First-principles data

Q: What does MS-PBEl give for the (11-20) surface of RuPt [R-3m] (8.1 Å thick)?
A: The theoretical band gap is 0.00 eV.

Task: estimate the BEEF-vdW result for V3Cr2 [I4/mmm].
Answer: volume 12.6 Å³ per atom

Q: What does r2SCAN meta-GGA give for C substituting for O (site 1 of 2) in KSrNb2O6 [Cmmm] (1 in 18)?
A: The lattice constant a is 8.031 Å, the lattice constant b is 8.021 Å, the lattice constant c is 4.072 Å, the mean distance from the doped site to its 2 nearest neighbours is 1.949 Å and the change in volume per atom is 1.274 %.

Q: What does AM05 give for the point defect Hg(Tl) in Cs2TlAs [P21/m] (dopant: Hg, 25%)?
A: The theoretical gap between filled and empty levels is 0.000 eV.

Q: What does SG4 give for the (110) surface of SrAuAg [Pnma] (4.0 Å thick)?
A: The density of states within about 0.2 eV of the Fermi level is 0.276 states/eV per atom.

Q: What does HSE06 hybrid DFT give for a (001)-oriented slab of TiRh (ca. 8 Å thick, outermost rhodium exchanged for iridium)?
A: The density of states within about 0.2 eV of the Fermi level is 0.473 states/eV per atom.

Task: estimate the DFT (PBEsol) result for the (110) surface of Ti3Mo2Co [P4/mmm] (8.7 Å film).
Answer: magnetic moment 0.00 μB per atom

Task: estimate the r2SCAN+rVV10 result for the point defect Br(Se) in a sheet of Sn2Te2Se (site fraction 1/7).
Answer: work function 4.95 eV

Q: What does rev-vdW-DF2 give for MnFe2Al3 [P4/mmm]?
A: The density of states within about 0.2 eV of the Fermi level is 0.948 states/eV per atom, the spin polarisation near the Fermi level is -63.84 % and the largest spin moment on one atom is 2.102 μB.

Task: estimate the HISS result for the (100) surface of YB [Cmcm] (7.0 Å thick).
Answer: work function 3.85 eV

Task: estimate the HISS+SOC result for a freestanding sheet of MgPb2I6 [C2/m] (1L nanosheet).
Answer: ionization energy 6.74 eV

Task: estimate the r2SCAN meta-GGA result for the (0001) surface of RuNi2Cu2 [R-3m] (10.2 Å thick).
Answer: surface energy 1.55 J/m²

Task: estimate the SevenNet-0 (machine-learned potential) result for the (10-10) surface of Mg3Pt2PdGa3 [P-62m] (12.0 Å film).
Answer: surface energy 1.12 J/m²

Task: estimate the rev-vdW-DF2 result for the (100) surface of Sr2HfS4 [Pbam] (10.9 Å thick) (remark: doubtful: it includes the strain energy of another functional's geometry).
Answer: surface energy 1.02 J/m²

Q: What does r2SCAN+D3(BJ)-ATM give for the (001) surface of K2VBr6 [C2/m] (17.8 Å thick)?
A: The theoretical band gap is 0.53 eV.

Task: estimate the rVV10 result for As substituting for P in P2S3 [Pmn21] (1 in 16).
Answer: substitution energy 0.05 eV

Task: estimate the DFT (PBEsol) result for the (100) surface of ScFeC2 [P4/nmm] (8.3 Å film).
Answer: theoretical band gap 0.00 eV

Task: estimate the HSE06+D3 result for Zr4I8BrCl3 [Cm].
Answer: theoretical band gap 1.03 eV

Q: What does vdW-DF-cx give for the (110) surface of TlInF3 [C2/m] (12.5 Å film) (remark: doubtful: it includes the strain energy of another functional's geometry)?
A: The surface energy is 0.34 J/m².

Q: What does HISS give for C substituting for N (site 2 of 4) in Ga2Al5N7 [Imm2] (2.86% C) (remark: doubtful)?
A: The theoretical widest gap near the Fermi level is 2.519 eV.

Q: What does mBEEF give for TiCuAgF8 [P3m1]?
A: The volume is 13.2 Å³ per atom.

Task: estimate the r2SCAN+SOC result for the (100) surface of BaCa2Au2 [I4/mmm] (9.6 Å thick).
Answer: work function 2.72 eV

Q: What does DFT (PBEsol) give for Cu2SiO3 [Cmc21] (remark: doubtful: it relaxed to a cell whose proportions differ from the given one's by over 8%)?
A: The transverse speed of sound in a polycrystal is 2.068 km/s and the elastic Debye temperature is 304.9 K.

Q: What does DFT-LDA give for the point defect H(i)⁰ in Cs5HF4 [I4/m] (vs. pure elements, 30 atoms/cell) (remark: doubtful: it includes the strain energy of another functional's geometry)?
A: The formation energy is 0.97 eV.

Task: estimate the r2SCAN meta-GGA result for the (101) surface of Mg3PtPd2 [P4/mmm] (11.5 Å thick).
Answer: theoretical band gap 0.00 eV

Task: estimate the r2SCAN meta-GGA result for the (010) surface of SrCa2Au [Pnma] (5.0 Å thick).
Answer: mean distance to the nearest neighbour 3.022 Å, distance between the film's outermost nuclei 3.634 Å and shortest distance between two atoms 2.945 Å

Q: What does N12-SX give for the (11-20) surface of Ti3Pt2NiGe3 [P3m1] (4.1 Å thick)?
A: The theoretical smallest direct gap is 0.697 eV.

Experimentally, URhAl (P-62m) has an ordered moment of 0.94 μB (ZrNiAl type, for U, polarized neutron diffraction).
Task: estimate the mBEEF result for URhAl [P-62m].
Answer: density of states within about 0.4 eV of the Fermi level 1.510 states/eV per atom, spin polarisation near the Fermi level 55.92 % and largest spin moment on one atom 2.085 μB

Task: estimate the DFT-LDA result for a freestanding sheet of Bi2Sb2SeSTe4.
Answer: ionization energy 5.42 eV

Q: What does HSE06 hybrid DFT give for MnRu2As [Fm-3m]?
A: The magnetic moment is 1.02 μB per atom.

Q: What does PET-OMAD-S (machine-learned potential) give for Sc3Rh2In3 [P-62m]?
A: The volume is 19.2 Å³ per atom.

Q: What does r2SCAN+rVV10 give for the (100) surface of MgGaAs [C2] (14.8 Å film)?
A: The surface energy is 0.68 J/m².